First-principles data

Within HSE, N-site Br in α-silicon nitride in P31c (substitutional on Wyckoff letter c (multiplicity 6), silicon coordination number 3, mean neighbour distance 1.73 Å) is found to have a distance from the Br atom to its nearest neighbour, Si (charge +2) of 2.23 Å, a displacement of the Br atom from the lattice site (charge +2) of 0.54 Å, a distance from the Br atom to its nearest neighbour, Si (charge 0) of 2.39 Å, a displacement of the Br atom from the lattice site (charge 0) of 1.90 Å, a distance from the Br atom to its nearest neighbour, Si (charge -1) of 2.41 Å and a displacement of the Br atom from the lattice site (charge -1) of 2.15 Å.